Computed values

Q: What does HISS give for H-decorated O vacancy near the interface of amorphous SiO2 on amorphous InGaZnO4 (interface model 2) (3.4 Å into the amorphous InGaZnO4 from interface 2) (remark: one site in one model; the passivant doesn't stay bonded at the defect; includes a wider rearrangement of the stack; not checked against measurements)?
A: The binding energy E_b referenced to an isolated H atom, positive for a bound state, with the defect charge unchanged at +1 is 3.71 eV and the energy gain on capture of a free H atom (positive if bound), Fermi level at the a-InGaZnO4 conduction band minimum is 2.84 eV.